formula, space group, system, method, result
Al2CuRh, #225, -, PBEsol+DMFT, largest local d moment surviving at long times in the paramagnet 0.043 μB; maximum equal-time d-shell moment 1.067 μB; quasiparticle mass renormalisation 1.035
LaNiO2, #123, ε_biax = -2.4% in the (001) plane, PBEsol+DMFT, largest local d moment surviving at long times in the paramagnet 0.632 μB; maximum equal-time d-shell moment 1.081 μB; quasiparticle mass renormalisation 5.767
BiCuK3MgO6, #5, -, PBEsol+DMFT, largest local d moment surviving at long times in the paramagnet 0.957 μB; maximum equal-time d-shell moment 0.986 μB
LaNi2P2, #139, -, PBEsol+DMFT, largest local d moment surviving at long times in the paramagnet 0.035 μB; maximum equal-time d-shell moment 0.983 μB; quasiparticle mass renormalisation 1.177
infinite-layer CaCuO2, -, -, PBEsol+DMFT, largest local d moment surviving at long times in the paramagnet 0.216 μB; maximum equal-time d-shell moment 0.788 μB; quasiparticle mass renormalisation 1.973
CoPRh, #216, -, PBEsol+DMFT, largest local d moment surviving at long times in the paramagnet 0.124 μB; maximum equal-time d-shell moment 1.392 μB; quasiparticle mass renormalisation 1.297
CsKPdCl4, Pmmm, -3% biaxial strain in the (001) plane, PBEsol+DMFT, largest local d moment surviving at long times in the paramagnet 0.007 μB; maximum equal-time d-shell moment 0.806 μB
AlIrRhZn, #216, ε_biax = -2.4% in the (110) plane, PBEsol+DMFT, largest local d moment surviving at long times in the paramagnet 0.000 μB; maximum equal-time d-shell moment 1.093 μB; quasiparticle mass renormalisation 1.041
Ba2CuO6Se, #225, -, PBEsol+DMFT, largest local d moment surviving at long times in the paramagnet 0.887 μB; maximum equal-time d-shell moment 0.968 μB
TaZnRhAl, F-43m, -, PBEsol+DMFT, largest local d moment surviving at long times in the paramagnet 0.000 μB; maximum equal-time d-shell moment 1.195 μB; quasiparticle mass renormalisation 1.024
Ca2Rh3Al, R-3m, -, PBEsol+DMFT, largest local d moment surviving at long times in the paramagnet 0.063 μB; maximum equal-time d-shell moment 1.087 μB; quasiparticle mass renormalisation 1.127
FPdS2, #20, -, PBEsol+DMFT, largest local d moment surviving at long times in the paramagnet 0.080 μB; maximum equal-time d-shell moment 0.982 μB; quasiparticle mass renormalisation 1.119
GdFe2Si2, I4/mmm, -, PBEsol+DMFT, largest local d moment surviving at long times in the paramagnet 0.345 μB; maximum equal-time d-shell moment 1.714 μB; quasiparticle mass renormalisation 1.406
HfOTiZr, #71, -, PBEsol+DMFT, largest local d moment surviving at long times in the paramagnet 0.089 μB; maximum equal-time d-shell moment 1.582 μB; quasiparticle mass renormalisation 1.076
ZnTiN2, I-42d, +3.38% shear strain between [001] and [100], PBEsol+DMFT, largest local d moment surviving at long times in the paramagnet 0.023 μB; maximum equal-time d-shell moment 1.337 μB
PtV, #123, ε_biax = -1% in the (001) plane, PBEsol+DMFT, largest local d moment surviving at long times in the paramagnet 0.314 μB; maximum equal-time d-shell moment 1.928 μB; quasiparticle mass renormalisation 1.373